DFT results

According to r2SCAN, an O atom (bonded to 1 In and 2 Ga; 3.09 Å from the defect) at interstitial H (charge -1; as H on metal; nearest metals Ga at 1.8 Å, In at 2.0 Å, Zn at 2.3 Å, Ga at 2.9 Å and In at 3.2 Å) in InGaZnO$_{4}$ in the amorphous state (remark: not checked against measurements; a learned potential made the glass; usually not the lowest form at this charge; includes a lasting rearrangement of the glass; without the cell's charged background, about 0.2 eV higher per unit of positive charge; with the core hole its sign may differ) has a ΔE$_{B}$(O 1s, initial state) with respect to the pristine-film O average of -0.17 eV and an O 1s binding energy shift in the initial-state approximation, relative to the same atom without the defect of -0.07 eV.